- RbAuF2 in R-3m, #166: r2SCAN (remark: without LO-TO splitting) highest zone-center phonon frequency 518 cm-1
- MgCoGe in P4/nmm: r2SCAN volume 15.2 Å³/atom
- UNi3B2 in P6/mmm: r2SCAN volume 11.1 Å³/atom
- LiAgAs2Te4 in P2_1/m, #11: r2SCAN+rVV10 density 5.56 g/cm³, energy above competing phases 78 meV/atom, cohesive energy 2.78 eV/atom
- CuVMoO6 in Cm, #8: r2SCAN+rVV10 volume 11.2 Å³/atom
- Na2TiNiH6 in P4mm, #99: r2SCAN+rVV10, from the optical spectrum plasma energy of the free electrons 2.49 eV
- KSbBr4 in P2/c, #13: r2SCAN+rVV10 calculated band gap 3.09 eV
- CaFe2O4-type BaHo2O4: r2SCAN, at 300 K with vibrations volume at 300 K with vibrations by r2SCAN 15.48 Å³ per atom